SrV<sub>4</sub>O<sub>10</sub> [P-1], Na<sub>V</sub> defect (site 2 of 4), 1 in 8
functional: PBEsol+DMFT
largest lasting moment of a d shell in the paramagnet: 0.808 μB
largest instantaneous moment of a d shell: 1.596 μB

Y<sub>3</sub>Pt<sub>2</sub>AgIn<sub>3</sub> (10-10) [P-62m], 13.3 Å film
functional: r2SCAN+rVV10+SOC
density of states within about 0.2 eV of the Fermi level: 0.587 states/eV per atom

MoCo<sub>5</sub> [P-62m]
functional: EAM (force field)
shear modulus (Hill average): 34.86 GPa
Young's modulus (Hill average): 97.89 GPa
elastic constant C11: 211.2 GPa
elastic constant C12: 182.3 GPa
elastic constant C13: 108.9 GPa
elastic constant C33: 311.7 GPa

Mg2ZnCdS4 [Cm]
functional: SG4
remark: doubtful: it includes the strain energy of another functional's geometry
energy of mixing from MgCdS2 and MgZnS2 in the Cm structure: 1.877 meV/atom

PtSbSe [Pmn2<sub>1</sub>]
functional: GGA-PBEsol
density of states within about 0.2 eV of the Fermi level: 0.500 states/eV per atom
shear modulus (Hill average): 32.10 GPa
Young's modulus (Hill average): 88.00 GPa
Poisson's ratio (Hill average): 0.370
longitudinal speed of sound in a polycrystal: 3.967 km/s
transverse speed of sound in a polycrystal: 1.799 km/s

ZrS [P4/nmm], Bi<sub>Zr</sub> defect, 1 in 16
functional: GGA-PBEsol
substitution energy: 3.66 eV

Zr<sub>4</sub>CoIrPt<sub>2</sub>Cu<sub>4</sub>Al<sub>4</sub> [I-42m]
functional: optB86b-vdW
density of states within about 0.4 eV of the Fermi level: 0.543 states/eV per atom

CaPtAuAl<sub>2</sub> (100) [P4/nmm], 8.6 Å film
functional: GGA-PBEsol
work function: 3.92 eV

RuCo<sub>2</sub>Ni<sub>2</sub>Al<sub>5</sub> (110) [P4mm], 8.2 Å film
functional: GGA-PBEsol
surface energy: 2.10 J/m²

Mn<sub>4</sub>CoAl<sub>5</sub> (110) [P4/mmm], 5.8 Å film
functional: PBEsol+DMFT
largest lasting moment of a d shell in the paramagnet: 3.319 μB
largest instantaneous moment of a d shell: 3.496 μB

Sc2Ag2SnS6 [C2/m], (010) surface, 16.7 Å film
functional: GGA-PBEsol
surface energy: 0.87 J/m²

W<sub>2</sub>Sb<sub>3</sub> [C2/m]
functional: SOGGA
formation energy: 0.19 eV per atom

RhZn<sub>2</sub>Al<sub>6</sub> (10-10) [P-62m], 18.4 Å film
functional: HSE03
remark: doubtful: it includes the strain energy of another functional's geometry
surface energy: 0.84 J/m²

FeCo<sub>2</sub>B [Pnma]
functional: HSE06 hybrid DFT
calculated band gap: 0.00 eV

Sr<sub>3</sub>Ga<sub>3</sub>Ge<sub>2</sub>TaO<sub>14</sub> [P321], Al<sub>Ge</sub> defect, 1 in 4
functional: r2SCAN meta-GGA
lattice constant a: 8.413 Å
lattice constant c: 5.102 Å
mean distance from the doped site to its 4 nearest neighbours: 1.749 Å
change in volume per atom: 0.096 %

Pb<sub>4</sub>SnSeTe<sub>4</sub> (110) [I4mm], 6.4 Å film
functional: r2SCAN meta-GGA
electron affinity: 3.30 eV